Simulation summary

Crystal, Case, Functional, Remark, Result
Pt(111)/w-Al0.67Sc0.33N(0001)/Pt(111) capacitor in short circuit, "8 cation planes thick, ordered alloy with zigzag chains of the rarer cation, fcc Pt strained to fit the film, abrupt single-domain model, with 1/3 N removed for each outermost cation at its top interface, polarized away from the top interface", r²SCAN+rVV10, not checked against measurements, out-of-plane zero-field polarization of the structure in the film's middle (counted from the layered hexagonal structure) 109.7 μC/cm²; electric displacement field in the film's middle 111.4 μC/cm²; out-of-plane strain in the film's middle (relative to the bulk at the same in-plane lattice) 0.5 %; mean out-of-plane polar cation-anion offset in the bulk 0.50 Å
a shorted capacitor of polar (Pca21) Hf0.5Zr0.5O2 (001) between IrAl(110) electrodes, "8 cation planes thick, ordered alloy, CsCl-type IrAl strained to fit the film, abrupt single-domain model, polarization counted from cubic fluorite", r²SCAN+rVV10, not checked against measurements, out-of-plane zero-field polarization of the structure in the film's middle (counted from cubic fluorite) 56.7 μC/cm²; electric displacement field in the film's middle 56.7 μC/cm²; out-of-plane strain in the film's middle (relative to the bulk at the same in-plane lattice) -0.2 %; mean out-of-plane polar cation-anion offset in the bulk 0.29 Å
"capacitor at V = 0 (film: wurtzite AlN (0001), both electrodes: NbN (111) with Nb termination)", "sharp-interface monodomain model, 8 cation planes, NbN (NaCl prototype, Fm-3m) strained to the film's in-plane cell", r²SCAN+rVV10, not checked against measurements; an electrode reconstructed, out-of-plane zero-field polarization of the structure in the film's middle (counted from the layered hexagonal structure) 133.8 μC/cm²; electric displacement field in the film's middle 132.6 μC/cm²; out-of-plane strain in the film's middle (relative to the bulk at the same in-plane lattice) -0.1 %
polar Pca2_1 HfO2(001) slab between two CoAl(110) electrodes held at the same potential, "sharp-interface monodomain model, 8 cation planes, CoAl (CsCl prototype) strained to the film's in-plane cell, cubic fluorite reference for P", r²SCAN+rVV10, not checked against measurements; the electrode is strained by up to 7.3%, out-of-plane zero-field polarization of the structure in the film's middle (counted from cubic fluorite) 64.6 μC/cm²; electric displacement field in the film's middle 67.0 μC/cm²; out-of-plane strain in the film's middle (relative to the bulk at the same in-plane lattice) -0.4 %
a shorted capacitor of tetragonal (P4mm) PbTiO3 (001) between Pt(001) electrodes, "17 cation planes thick, ending in PbO, fcc Pt strained to fit the film, abrupt single-domain model", r²SCAN+rVV10, not checked against measurements, out-of-plane zero-field polarization of the structure in the film's middle 89.0 μC/cm²; electric displacement field in the film's middle 88.2 μC/cm²; out-of-plane strain in the film's middle (relative to the bulk at the same in-plane lattice) -0.3 %; mean out-of-plane polar cation-anion offset in the bulk 0.41 Å
metal-ferroelectric-metal stack of (001)-oriented P4mm BaTiO3 and Ir(001) electrodes at zero bias, "16 cation planes thick, ending in TiO2 below and BaO above, fcc Ir strained to fit the film, abrupt single-domain model, polarized away from the top interface", r²SCAN+rVV10, "not checked against measurements; carriers spilled into the film in r2SCAN+rVV10, so barriers and fields reflect a pinned band edge, not the interface", out-of-plane zero-field polarization of the structure in the film's middle 30.0 μC/cm²; electric displacement field in the film's middle 29.7 μC/cm²
a shorted capacitor of polar (Pca21) Hf0.5Zr0.5O2 (001) between Ru(0001) electrodes, "8 cation planes thick, ordered alloy, hcp Ru strained to fit the film, abrupt single-domain model, polarization counted from cubic fluorite", r²SCAN+rVV10, not checked against measurements; the electrode is strained by up to 5.9%, out-of-plane zero-field polarization of the structure in the film's middle (counted from cubic fluorite) 58.6 μC/cm²; electric displacement field in the film's middle 59.2 μC/cm²; out-of-plane strain in the film's middle (relative to the bulk at the same in-plane lattice) -0.2 %
a shorted capacitor of polar (Pca21) Hf0.5Zr0.5O2 (001) between W(110) electrodes, "10 cation planes thick, ordered alloy, bcc W strained to fit the film, abrupt single-domain model, polarization counted from cubic fluorite", r²SCAN+rVV10, not checked against measurements, out-of-plane zero-field polarization of the structure in the film's middle (counted from cubic fluorite) 57.6 μC/cm²; electric displacement field in the film's middle 58.4 μC/cm²; out-of-plane strain in the film's middle (relative to the bulk at the same in-plane lattice) -0.1 %; mean out-of-plane polar cation-anion offset in the bulk 0.29 Å
metal-ferroelectric-metal stack of (001)-oriented P4mm BaTiO3 and Rh(001) electrodes at zero bias, "single-domain slab of 16 cation layers, bottom plane TiO2, top plane BaO, fcc Rh constrained to the slab's in-plane lattice, abrupt contacts, initially downward polarization spontaneously reversed to upward", r²SCAN+rVV10, not checked against measurements, out-of-plane zero-field polarization of the structure in the film's middle 36.5 μC/cm²; electric displacement field in the film's middle 37.0 μC/cm²; out-of-plane strain in the film's middle (relative to the bulk at the same in-plane lattice) 0.1 %; mean out-of-plane polar cation-anion offset in the bulk 0.14 Å
"short-circuited MIM structure (insulator: wurtzite AlN(0001), electrodes: RhAl(110))", "monodomain ferroelectric 8 cation layers thick, CsCl-type RhAl constrained to its in-plane lattice, abrupt interfaces", r²SCAN+rVV10, not checked against measurements; the electrode is strained by up to 6.4%, out-of-plane zero-field polarization of the structure in the film's middle (counted from the layered hexagonal structure) 134.8 μC/cm²; out-of-plane strain in the film's middle (relative to the bulk at the same in-plane lattice) 0.0 %
a shorted capacitor of polar (Pca21) ZrO2 (111) between N-ended MoN(0001) electrodes, "6 cation planes thick, NiAs-type MoN strained to fit the film, abrupt single-domain model, polarization counted from cubic fluorite", r²SCAN+rVV10, not checked against measurements; an electrode reconstructed; the film became distorted at an interface, out-of-plane zero-field polarization of the structure in the film's middle (counted from cubic fluorite) 25.8 μC/cm²; electric displacement field in the film's middle 24.8 μC/cm²; out-of-plane strain in the film's middle (relative to the bulk at the same in-plane lattice) 0.1 %
a shorted capacitor of polar (Pca21) HfO2 (001) between Ta-ended TaN(111) electrodes, "8 cation planes thick, rock-salt TaN strained to fit the film, abrupt single-domain model, polarization counted from cubic fluorite", r²SCAN+rVV10, not checked against measurements; an electrode reconstructed, out-of-plane zero-field polarization of the structure in the film's middle (counted from cubic fluorite) 60.8 μC/cm²; electric displacement field in the film's middle 62.5 μC/cm²; out-of-plane strain in the film's middle (relative to the bulk at the same in-plane lattice) -0.3 %
ferroelectric orthorhombic (Pca2_1) Hf0.5Zr0.5O2(111) sandwiched between short-circuited Ag(111) electrodes, "monodomain ordered-alloy ferroelectric 6 cation layers thick, fcc Ag constrained to its in-plane lattice, abrupt interfaces, polarization with respect to Fm-3m fluorite", r²SCAN+rVV10, not checked against measurements; the electrode is strained by up to 6.6%; an electrode reconstructed, out-of-plane zero-field polarization of the structure in the film's middle (counted from cubic fluorite) 24.5 μC/cm²; electric displacement field in the film's middle 22.3 μC/cm²; out-of-plane strain in the film's middle (relative to the bulk at the same in-plane lattice) 0.1 %
"FE KNbO3 (tetragonal, P4mm, (001) orientation) between the Rh-terminated faces of two RhAl(001) electrodes shorted together", "single-domain KO-terminated slab, 17 cation layers thick, CsCl-type RhAl constrained to the slab's in-plane lattice, abrupt contacts", r²SCAN+rVV10, "not checked against measurements; the electrode is strained by up to 5.6%; carriers spilled into the film in r2SCAN+rVV10, so barriers and fields reflect a pinned band edge, not the interface", out-of-plane zero-field polarization of the structure in the film's middle 25.3 μC/cm²; electric displacement field in the film's middle 24.1 μC/cm²
"FE BaTiO3 (tetragonal, P4mm, (001) orientation) between the Ir-terminated faces of two IrAl(001) electrodes shorted together", "single-domain TiO2-terminated slab, 17 cation layers thick, CsCl-type IrAl constrained to the slab's in-plane lattice, abrupt contacts", r²SCAN+rVV10, "not checked against measurements; the electrode is strained by up to 6.2%; carriers spilled into the film in r2SCAN+rVV10, so barriers and fields reflect a pinned band edge, not the interface", out-of-plane zero-field polarization of the structure in the film's middle 27.4 μC/cm²; electric displacement field in the film's middle 26.6 μC/cm²
ferroelectric orthorhombic (Pca2_1) Hf0.5Zr0.5O2(001) sandwiched between short-circuited Ni(001) electrodes, "monodomain ordered-alloy ferroelectric 8 cation layers thick, fcc Ni constrained to its in-plane lattice, abrupt interfaces, polarization with respect to Fm-3m fluorite", r²SCAN+rVV10, not checked against measurements, out-of-plane zero-field polarization of the structure in the film's middle (counted from cubic fluorite) 58.9 μC/cm²; electric displacement field in the film's middle 59.4 μC/cm²; out-of-plane strain in the film's middle (relative to the bulk at the same in-plane lattice) -0.3 %; mean out-of-plane polar cation-anion offset in the bulk 0.29 Å
metal-ferroelectric-metal stack of (001)-oriented P4mm PbZr0.5Ti0.5O3 and Al(001) electrodes at zero bias, "17 cation planes thick, ending in PbO, ordered alloy, fcc Al strained to fit the film, abrupt single-domain model", r²SCAN+rVV10, not checked against measurements; an electrode reconstructed, out-of-plane zero-field polarization of the structure in the film's middle 79.8 μC/cm²; electric displacement field in the film's middle 78.6 μC/cm²; out-of-plane strain in the film's middle (relative to the bulk at the same in-plane lattice) -0.4 %
a shorted capacitor of polar (Pca21) Hf0.5Zr0.5O2 (001) between Mo(110) electrodes, "4 cation planes thick, ordered alloy, bcc Mo strained to fit the film, abrupt single-domain model, polarization counted from cubic fluorite", r²SCAN+rVV10, "not checked against measurements; rough, as the film has no bulk-like middle", out-of-plane zero-field polarization of the structure in the film's middle (counted from cubic fluorite) 52.8 μC/cm²; out-of-plane strain in the film's middle (relative to the bulk at the same in-plane lattice) -0.2 %
a shorted capacitor of polar (Pca21) ZrO2 (001) between Hf-ended HfN(111) electrodes, "8 cation planes thick, rock-salt HfN strained to fit the film, abrupt single-domain model, polarization counted from cubic fluorite", r²SCAN+rVV10, "not checked against measurements; a band edge is near the Fermi level in r2SCAN+rVV10, so carriers may spill into the film", out-of-plane zero-field polarization of the structure in the film's middle (counted from cubic fluorite) 43.6 μC/cm²; electric displacement field in the film's middle 41.6 μC/cm²
"capacitor at V = 0 (film: wurtzite AlN (0001), both electrodes: TiC (111) with Ti termination)", "sharp-interface monodomain model, 8 cation planes, TiC (NaCl prototype, Fm-3m) strained to the film's in-plane cell", r²SCAN+rVV10, not checked against measurements, out-of-plane zero-field polarization of the structure in the film's middle (counted from the layered hexagonal structure) 137.2 μC/cm²; electric displacement field in the film's middle 139.2 μC/cm²; out-of-plane strain in the film's middle (relative to the bulk at the same in-plane lattice) 0.1 %; mean out-of-plane polar cation-anion offset in the bulk 0.59 Å
zero-bias MIM junction of FE HfO2(001) (Pca2_1) with W(110) on both sides, "ferroelectric thickness 6 cation layers, mismatch strain applied to the bcc W metal, abrupt junctions, one domain, P referred to centrosymmetric cubic fluorite", r²SCAN+rVV10, not checked against measurements; the film is so thin that its interfaces distort its middle, out-of-plane zero-field polarization of the structure in the film's middle (counted from cubic fluorite) 58.8 μC/cm²; electric displacement field in the film's middle 59.7 μC/cm²; out-of-plane strain in the film's middle (relative to the bulk at the same in-plane lattice) -0.5 %